formula & space group & system & method & remark & result \\
\hline
Pm-3m KMgF3(100) on Pnma La2TiO5(100), fit 2 & - & - & r2SCAN+rVV10 with HSE06 band edges & - & valence band discontinuity ΔE$_{v}$ (positive if higher in the film) -3.19 eV; conduction band discontinuity ΔE$_{c}$ (positive if higher in the film) 1.51 eV \\
Fm-3m CaF2(111) on F-43m ZnS(111)A, fit 2 & - & - & r2SCAN+rVV10 with HSE06 band edges & - & valence band discontinuity ΔE$_{v}$ (positive if higher in the film) -4.58 eV; conduction band discontinuity ΔE$_{c}$ (positive if higher in the film) 1.51 eV \\
Al$_{3}$Ir$_{2}$NiY$_{3}$ & P$\bar{6}$2m, No. 189 & - & r²SCAN & - & net magnetization 0.00 μ_B/atom \\
Cu(001)/ZrO$_{2}$(100) (polar orthorhombic hafnia structure) interface & - & - & r2SCAN+rVV10 & - & interfacial separation 1.71 Å \\
Nb(110)/HfO$_{2}$($\bar{1}$11) (baddeleyite structure) interface & - & - & r2SCAN+rVV10 & this method failed a lab check: a work of adhesion's change between two substrates & ideal work of separation 1.92 J m-2; effective work of adhesion min(W$_{sep}$, 2γ_metal) 1.92 J m-2; wetting angle 103 deg \\
Pnma SrZrO3(001) on Amm2 BaTiO3(010), fit 3 & - & - & r2SCAN+rVV10 & - & ideal work of separation 2.80 J m-2; shortest interatomic distance across the interface 2.01 Å; interface dipole 0.160 eV \\
rhombohedral Al$_{2}$O$_{3}$(0001) on an orthorhombic BaSiO$_{3}$(001) substrate & - & - & r2SCAN+rVV10 & - & ideal work of separation 1.84 J m-2; shortest interatomic distance across the interface 1.77 Å; interface dipole 0.843 eV \\
monoclinic NbSb$_{2}$(20$\bar{1}$)/cubic ZnS(110) stack & - & - & r2SCAN+rVV10 with HSE06 band edges & this method failed a lab check: a barrier's change between two metals on one substrate & Φ$_{Bn}$ 1.75 eV; Φ$_{Bp}$ 1.65 eV \\
P21/c La2SiO5(100) on F-43m BeS(110) & - & - & r2SCAN+rVV10 with HSE06 band edges & - & valence band discontinuity ΔE$_{v}$ (positive if higher in the film) -0.761 eV; conduction band discontinuity ΔE$_{c}$ (positive if higher in the film) 1.40 eV \\
ordered Ga$_{0.25}$Al$_{0.75}$N & P$\bar{4}$3m, No. 215 & partner: Ag(001) & r2SCAN+rVV10 & - & work of adhesion to Ag(001) (r2SCAN+rVV10) 1.22 J m-2; wetting ratio W$_{ad}$/2γ with Ag(001) (r²SCAN+rVV10) 0.48 \\
hexagonal Cr$_{2}$AlC(0001)/chalcopyrite CuAlTe$_{2}$(110) stack & - & - & r2SCAN+rVV10 with HSE06 band edges & this method failed a lab check: a barrier's change between two metals on one substrate & Φ$_{Bn}$ 0.962 eV; Φ$_{Bp}$ 1.15 eV \\
orthorhombic V$_{2}$B$_{3}$(010) on a rock-salt MgO(100) substrate, lattice match 2 & - & - & r2SCAN+rVV10 & this method failed a lab check: work of separation & ideal work of separation 0.828 J m-2 \\